Calculated properties

According to rev-vdW-DF2, CH2CO* → CH2* + CO* on Mo(321) (remark: this method missed its lab check) has an energy barrier for the surface reaction from the adsorbed initial state of 0.81 eV and an apparent activation energy relative to the gas-phase reactant of -2.19 eV.

According to HSE06-D3(BJ) on r²SCAN+rVV10 geometries, the MgCl2 (top)/H-MoTe2 (bottom) bilayer with antiparallel alignment and AbA BaC stacking (stacking sequence read from the bottom up, capital letters denote anions, lattice-matched by strain) (remark: not checked against measurements) has an electrostatic potential of the top vacuum region relative to the bottom one of 130.5 mV.

According to r²SCAN+rVV10, Al:ZrO2 in the antipolar Pbca phase, 6.25 cation% Al, with compensating V_O on 1.56% of O sites (in-plane cell vectors of the polar phase's (111) plane scaled by +2% biaxial strain, own orientation of lowest energy, one special quasi-random Zr30Al2O63 cell) (remark: not checked against measurements) has a calculated E_g (counting any defect levels) of 4.0 eV.

According to r²SCAN on r²SCAN+rVV10 geometries, a C atom (bonded to 2 H, C and S) of intact adsorbed EtSH on bare Ir(111) (coverage 0.98 per nm²) has an atoms-in-molecules (AIM) charge on C in the ground state of -0.10 e, a Q_Bader of C (final state, incl. core-hole charge) of -1.07 e and an adsorbate's uptake of Bader electrons in response to core ionisation (overstates the charge transfer) of 0.56.

According to RPBE//rev-vdW-DF2, CH3CHCH2 adsorbed on the Al/Rh termination of RhAl(110) (remark: the same calculation in rev-vdW-DF2 missed its lab check) has an energy of adsorption (negative = exothermic) of -0.20 eV and a ΔE_form (ref. CH4(g) and H2(g)) of 2.83 eV.

According to harmonic transition-state theory on rev-vdW-DF2, the reaction SiF3I* → SiF3* + I* on Si-terminated IrSi(011) (axes b < a < c) (remark: this method missed its lab check on barriers) has a log10(k_f/s⁻¹) at 200 °C of 8.0, a log10(k_f/s⁻¹) at 300 °C of 8.8, a log10(k_f/s⁻¹) at 400 °C of 9.3, a log10 of the backward rate constant in site⁻¹ s⁻¹ at 300 °C and unit coverages of -5.5 and a log10 of the probability of reaction per surface impingement from the gas at 300 °C of -4.1.

At the scalar-relativistic r²SCAN level, an isolated pair of neutral F and Ni atoms (lowest electronic state found, positive if the Ni end is positive) shows a dipole moment at a separation of 0.4 Å of -0.27 D, a dipole moment at a separation of 0.45 Å of -0.87 D, a dipole moment at a separation of 0.5 Å of -1.40 D, a dipole moment at a separation of 0.6 Å of -0.58 D, a dipole moment at a separation of 0.7 Å of -1.15 D and a dipole moment at a separation of 0.8 Å of -1.38 D.

At the rev-vdW-DF2 level, a 2-atom Ir cluster on Si(100)-(2×1), with one Cl on each dimer atom (lowest form found, including any reaction with the surface) (remark: the same calculation in r2SCAN+rVV10 missed its lab check; may include a change of the surface itself; an atom lies within the surface; it reacts with the surface, and a lower structure may well be missing) shows a formation energy per atom with respect to bulk metal of 1.26 eV and a binding energy per atom relative to free atoms (positive = bound) of 6.45 eV.

According to optB88-vdW//r²SCAN+rVV10, the reaction O-H* + Mo(cht)(CO)3 → O-Mo(CO)3(cht·H)* (Mo(cht)(CO)3 = tricarbonyl(cycloheptatriene)molybdenum) on TiN(111) + 1 ML O (next-layer N sites) + 1/3 ML H (on O) (0.93 nm² surface unit cell) (remark: not checked against measurements; a structure isn't fully relaxed) has a ΔE_r for forming the adsorbed products from the non-interacting reactants, with the surface annealed of -0.74 eV.

According to r²SCAN+rVV10, HfCl4 adsorbed on a full inhibitor layer of 3-hexyne (bound by hexyne → C6H9* + ½ H2; 3.4 per nm²) on bare Co(0001) (1.47 nm² cell) has a minimum Cl(molecule)–H(inhibitor) distance of 2.87 Å, a vertical position of the precursor's Hf atom relative to the topmost non-hydrogen atom of the unperturbed layer, positive above of 2.5 Å and a net charge of the adsorbed molecule by Bader charge analysis of 0.01 e.

According to PBEsol + Boltzmann transport, C54 TiSi2(001) under a thin melt-quenched SiOCH layer (layer of 53 atoms per nm², mean of 2 samples, 157 Å² surface cell, with a the shortest axis and c the longest) (remark: the same calculation in r2SCAN missed its lab check on pure metals; a learned potential made the layer; the bare face reconstructs in this cell) has a diffuse scattering fraction 1 - p (0 for specular scattering) of 0.792, a ⟨Δρ·d⟩ per surface, average over current directions, thick film of 13.07 μΩ cm nm, a (ρ − ρ_bulk)·d per surface of a thick film, current parallel to [100] of 14.42 μΩ cm nm and a (ρ − ρ_bulk)·d per surface of a thick film, current parallel to [010] of 11.70 μΩ cm nm.

At the r²SCAN level, wurtzite-structure AlN containing 8.33 at.% lithium and 8.33 at.% phosphorus relative to total cations (no applied stress, one SQS realization with cell contents Al40Li4P4N48, uniformly poled (one domain)) (remark: the same calculation in r2SCAN+rVV10 missed its lab check) shows a piezoelectric strain coefficient d33 of 5.5 pm/V, a piezoelectric strain coefficient d31 of -2.2 pm/V, a piezoelectric strain coefficient d15 of -2.3 pm/V and a d33,f piezo coefficient of a clamped thin film (c-axis direction) of 4.01 pm/V.

According to transition-state theory on r²SCAN+rVV10, the reaction iPrOH → OiPr* + H* (by O-H scission; iPrOH = isopropanol) on bare W(110) surface (at a gas pressure of 10 Pa, in a 1.13 nm² simulation cell) (remark: this method missed its lab check on sticking probabilities) has an Arrhenius activation energy at 250 °C, relative to the adsorbed state of 0.12 eV, a log10 of the prefactor of the reaction from the adsorbed state in s⁻¹ at 250 °C of 12.4, a base-10 logarithm of the unimolecular rate constant from the adsorbed state in s⁻¹ at 250 °C of 11.2, a log10(k_−1/s⁻¹) for the reverse step at 250 °C of -5.1 and a log10 of the fraction of impinging molecules that react at 250 °C of 0.0.

At the r²SCAN level, V_O near the interface of HfO2/SiO2 on Si0.75Ge0.25(001) pseudomorphically strained to Si (0.3 Å into the Si0.75Ge0.25 from interface 1, the upper (001) face of Si0.75Ge0.25 against SiO2, total charge 0, reaction: Si-Si + HF → Si-F + H-Si) (remark: one path at one site in one model; not checked against measurements) shows an E_TS − E_IS of 1.15 eV, a reverse activation energy of 1.69 eV and a reaction energy (negative = exothermic) of -0.54 eV.

According to r²SCAN+rVV10//rev-vdW-DF2, SiCl2(CH3)2* → SiCl2CH3* + CH3* on Ru(0001) (remark: the same calculation in rev-vdW-DF2 missed its lab check; the path may rise further; only an estimate, as no saddle converged; further bonds break past the saddle) has an energy barrier for the surface reaction from the adsorbed initial state of 0.21 eV and an apparent activation energy relative to the gas-phase reactant of -0.72 eV.

According to ωB97M-V//r²SCAN+rVV10, the etch reaction NiCl2(s) + 2 H2O(g) → Ni(OH)2(g) + 2 HCl(g) of NiCl2(s) (R-3m) (remark: only r2SCAN+rVV10 has a lab check's verdict) has an energy of the overall reaction per atom removed of 4.33 eV.